| Formula | Symmetry | Case | Method | Remark | Result |
|---|---|---|---|---|---|
| amorphous indium gallium zinc oxide with an atomic ratio of In:Ga:Zn = 2:2:1 | - | O atom (neighbours Ga at 1.84 Å (which has 4 O), In at 2.11 Å (5 O), In at 2.22 Å (5 O)), defect-free, quenched sample 6 | r²SCAN ΔSCF | not checked against measurements; a learned potential made the glass | core-level O 1s binding-energy shift (relative to its element's mean in the defect-free film) -0.07 eV |
| amorphous indium gallium zinc oxide with an atomic ratio of In:Ga:Zn = 1:3:2 | - | O atom (of a hydroxyl; neighbours Ga at 1.87 Å (which has 5 O); H at 0.969 Å; 0.97 Å from the defect) at interstitial H (charge -1; as a hydroxyl; nearest metals Ga at 2.4 Å, Zn at 2.6 Å, In at 3.0 Å, Ga at 3.1 Å and Zn at 3.3 Å) | HSE06 ΔSCF on r²SCAN geometries | a learned potential made the glass; metals trap two of the electrons, and in HSE06 such forms are almost never as stable as charge +1; includes a lasting rearrangement of the glass; without the cell's charged background, about 0.2 eV higher per unit of positive charge | core-level O 1s binding-energy shift (relative to its element's mean in the defect-free film) 1.09 eV |
| α-cristobalite SiO2(101) with 4.9 single silanols per nm² | - | O atom (in BCl3HHfO2; bonded to H, B and Hf) of the adsorbed product of the step B-O-H* + HfCl4 → B-O-HfCl3* + HCl (earlier: BCl3 binds at O-H and loses Cl as HCl, then H2O replaces the grafted group's Cl with OH, releasing HCl (twice)), coverage 0.61 per nm² | r²SCAN ΔSCF on r²SCAN+rVV10 geometries | not checked against measurements; the product may have lower forms | core-level O 1s binding-energy shift (relative to O bonded to 2 H in gaseous H2O) -0.42 eV; initial-state part of the O 1s shift (relative to O bonded to 2 H in gaseous H2O) 1.71 eV; final-state (screening) part of the O 1s shift (relative to O bonded to 2 H in gaseous H2O) -2.13 eV |
| amorphous InGaZnO$_{4}$ (a-InGaZnO$_{4}$) | - | O atom (neighbours Zn at 1.86 Å (which has 3 O), Ga at 1.87 Å (4 O), Ga at 1.91 Å (4 O); 2.46 Å from the defect) at an O vacancy (charge 0; the missing O was bonded to 2 Ga and 2 Zn; nearest metals Ga at 1.4 Å, Zn at 1.6 Å, Zn at 2.3 Å, Ga at 2.4 Å and Zn at 3.5 Å) | r²SCAN ΔSCF | not checked against measurements; a learned potential made the glass | core-level O 1s binding-energy shift (relative to its element's mean in the defect-free film) 0.96 eV |
| monoclinic HfO$_{2}$ | - | Cu$_\text{Hf}$ center, charge -3, atom: O with 3 Hf at 2.04 to 2.15 Å, 3.1 Å from the defect | PBEsol ΔSCF on r²SCAN geometries | such values missed their lab check | core-level O 1s binding-energy shift (relative to the same site in the perfect crystal) -1.33 eV; core-level O 1s binding-energy shift (relative to the mean over O's sites in the perfect crystal) -1.10 eV |
| amorphous indium gallium zinc oxide with an atomic ratio of In:Ga:Zn = 5:1:6 | - | O atom (neighbours In at 2.13 Å (which has 6 O), In at 2.17 Å (5 O), In at 2.18 Å (5 O), In at 2.23 Å (6 O)), defect-free, quenched sample 1 | r²SCAN ΔSCF | not checked against measurements; a learned potential made the glass | core-level O 1s binding-energy shift (relative to its element's mean in the defect-free film) 0.07 eV |
| beta-Ga$_{2}$O$_{3}$ | - | Bi$_\text{Ga}$ center, charge 0, on the Ga site with 6 O at 1.94 to 2.07 Å, atom: O with 2 Ga at 1.81 Å and 1 Bi at 2.22 Å, 2.2 Å from the defect | r²SCAN ΔSCF | such values missed their lab check | core-level O 1s binding-energy shift (relative to the same site in the perfect crystal) -0.57 eV; core-level O 1s binding-energy shift (relative to the mean over O's sites in the perfect crystal) -0.44 eV; initial-state part of the O 1s shift (relative to the same site in the perfect crystal) -0.38 eV; final-state (screening) part of the O 1s shift (relative to the same site in the perfect crystal) -0.19 eV |
| amorphous indium gallium zinc oxide with an atomic ratio of In:Ga:Zn = 1:4:1 | - | O atom (of a hydroxyl; neighbours Ga at 1.86 Å (which has 4 O), Zn at 1.93 Å (4 O); H at 0.994 Å; 0.99 Å from the defect) at interstitial H (charge -1; as a hydroxyl; nearest metals Ga at 2.4 Å, Zn at 2.6 Å, In at 2.8 Å, In at 2.9 Å and Ga at 3.2 Å) | LAK ΔSCF on r²SCAN geometries | a learned potential made the glass; metals trap two of the electrons, and in HSE06 such forms are almost never as stable as charge +1; without the cell's charged background, about 0.2 eV higher per unit of positive charge | core-level O 1s binding-energy shift (relative to its element's mean in the defect-free film) 0.87 eV |
| a-Al$_{2}$O$_{3}$/a-Si$_{3}$N$_{4}$ stack | - | O atom (bonded to 3 Al at 1.77 to 1.93 Å; 1.1 Å into the amorphous Al2O3 from the interface) in a stack | PBEsol ΔSCF on HSE06 geometries | atoms' shifts narrowly missed their lab check; one small model of the interface | core-level O 1s binding-energy shift (relative to the mean line inside the amorphous Al2O3) -0.85 eV; initial-state part of the O 1s shift (relative to the mean line inside the amorphous Al2O3) -0.58 eV; final-state (screening) part of the O 1s shift (relative to the mean line inside the amorphous Al2O3) -0.27 eV |
| 4H-SiC | P63mc | Al on Si's site next to interstitial O, 4H polytype, charge -1, on the Si site with 4 C at 1.88 to 1.89 Å, atom: O with 1 C at 1.42 Å, 1 Si at 1.60 Å and 1 Al at 2.20 Å, part of the defect | HSE06 ΔSCF on r²SCAN geometries | such values missed their lab check | core-level O 1s binding-energy shift (relative to O on C's site at charge +2) -2.62 eV |
| amorphous indium gallium zinc oxide with an atomic ratio of In:Ga:Zn = 1:1:2 | - | O atom (of a hydroxyl; neighbours Ga at 1.88 Å (which has 4 O), Zn at 2.03 Å (3 O), In at 2.30 Å (6 O); H at 1.033 Å; 1.03 Å from the defect) at interstitial H (charge -1; as a hydroxyl; nearest metals Ga at 2.3 Å, Zn at 2.4 Å, Zn at 2.5 Å, Ga at 2.6 Å and In at 2.8 Å) | HSE06 ΔSCF on r²SCAN geometries | a learned potential made the glass; metals trap two of the electrons, and in HSE06 such forms are almost never as stable as charge +1; includes a lasting rearrangement of the glass; without the cell's charged background, about 0.2 eV higher per unit of positive charge | core-level O 1s binding-energy shift (relative to its element's mean in the defect-free film) 1.53 eV |
| (110) silicon with a nitrided SiO$_{2}$ dielectric | - | O atom (bonded to 2 Si at 1.63 to 1.64 Å with an angle of 144°; 3.4 Å from the defect's centre; 0.5 Å into the amorphous SiO2 from the interface) at a Si dangling bond (backed by three Si, a centre of the Pb family) (charge +1; 1.3 Å into the Si from the interface) in a stack | HSE06 ΔSCF | atoms' shifts narrowly missed their lab check; one small model of the interface | core-level O 1s binding-energy shift (relative to the same atom without the defect) 0.48 eV |
| amorphous ZrO2 on amorphous SiO2 | - | O atom (bonded to 4 Zr at 2.18 to 2.27 Å; 2.0 Å into the amorphous ZrO2 from the interface) in a stack | HSE06 ΔSCF | atoms' shifts narrowly missed their lab check; one small model of the interface | core-level O 1s binding-energy shift (relative to the mean line inside the amorphous ZrO2) 0.51 eV |
| amorphous HfO2 on amorphous Al2O3 | - | O atom (bonded to 1 Al at 1.74 Å and 2 Hf at 1.99 to 2.76 Å; 3.2 Å from the defect's centre; 1.3 Å into the amorphous Al2O3 from the interface) at an O vacancy (charge -2; 0.5 Å into the amorphous Al2O3 from the interface) in a stack | HSE06 ΔSCF | atoms' shifts narrowly missed their lab check; one small model of the interface; the band offset between the layers probably has the wrong sign | core-level O 1s binding-energy shift (relative to the mean line inside the amorphous HfO2 without the defect) -0.35 eV |
| bixbyite In$_{2}$O$_{3}$ | Ia$\bar{3}$, no. 206 | Ni$_\text{In}$ center, charge +1, on the In site with 6 O at 2.18 Å, atom: O with 1 Ni at 1.94 Å and 3 In at 2.21 to 2.27 Å, 1.9 Å from the defect | r²SCAN ΔSCF | such values missed their lab check | core-level O 1s binding-energy shift (relative to the perfect crystal) 0.32 eV; initial-state part of the O 1s shift (relative to the perfect crystal) 0.81 eV; final-state (screening) part of the O 1s shift (relative to the perfect crystal) -0.49 eV |
| monoclinic ZrO$_{2}$ | P2$_{1}$/c, no. 14 | Al$_\text{Zr}$-V$_\text{O}$ associate, charge -1, on the O site with 4 Zr at 2.15 to 2.27 Å, atom: O with 1 Al at 1.99 Å and 3 Zr at 2.16 to 2.56 Å, 2.0 Å from the defect | PBEsol ΔSCF on r²SCAN geometries | such values missed their lab check | core-level O 1s binding-energy shift (relative to the same site in the perfect crystal) -0.52 eV; core-level O 1s binding-energy shift (relative to the mean over O's sites in the perfect crystal) -0.30 eV |